Calculations on the etch step (*O)SiF3 + HF(g) + HF(g) → *OH + HF(g) + SiF4(g) (HF breaking the last Si-O back bond, with a second HF as the proton's relay; once the site has reacted with 1 HF) on low-quartz SiO<sub>2</sub> (0001) surface capped with F at 9.7 atoms per nm² (A<sub>cell</sub> = 1.44 nm²) with HSE06-D3(BJ)//r2SCAN+rVV10 with a ωB97M-V cluster correction (remark: r2SCAN+rVV10 missed its lab check on barriers; a higher saddle may lie on the way; the saddle covers only a later part of the step) yield a transition-state energy (relative to the separated reactants) of 0.85 eV.